With r²SCAN+SOC, we obtain for vanadium at the molybdenum position in Mo2GaC MAX phase (P63/mmc) (1 in 16) a substitution energy E_sub of -1.0 eV.
Calculations on Sn substituting for S (site 1 of 3) in GeS2 (Fdd2) (1 in 24) with SOGGA11 (remark: doubtful: it includes the strain energy of another functional's geometry) yield a substitution energy E_sub of 1.3 eV.
With r²SCAN+D3(BJ), we obtain for chlorine at the sulfur position (site 3 of 4) in PtSTe (Pm) (1 in 16) a substitution energy E_sub of 0.0 eV.
Calculations on selenium at the arsenic position (site 1 of 3) in GaAl6As7 (R3) (1 in 28) with DFT (LDA) (remark: doubtful: it includes the strain energy of another functional's geometry) yield a substitution energy E_sub of 0.2 eV.
With DFT (LDA), we obtain for copper at the nickel position in delta-Al3Ni2 (P-3m1) (1 in 18) (remark: doubtful: it includes the strain energy of another functional's geometry) a substitution energy E_sub of 0.9 eV.
With DFT-PBEsol, we obtain for zinc at the tin position in U2Ru2Sn (P4/mbm) (1 in 6) a substitution energy E_sub of 0.9 eV.
With DFT-PBEsol, we obtain for Ga substituting for Al in AlTaC2 (P3m1) (1 in 9) a substitution energy E_sub of 1.7 eV.
Calculations on selenium at the arsenic position (next to 4 In) in In3AlP2As2 (P3m1) (1 in 8) with hybrid DFT (HSE06) (remark: doubtful: it includes the strain energy of another functional's geometry) yield a substitution energy E_sub of 0.5 eV.